formula	space group	system	method	result
Ca2AsCl	P3m1, #156	-	PBEsol	mean electronic relative permittivity 5.177; long-wavelength refractive index (mean over directions) 2.275
(1 1 0) GaSb-I surface	-	slab thickness = 8.6 Å	PET-MAD-S 1.6 (machine-learned potential)	surface energy 0.56 J/m²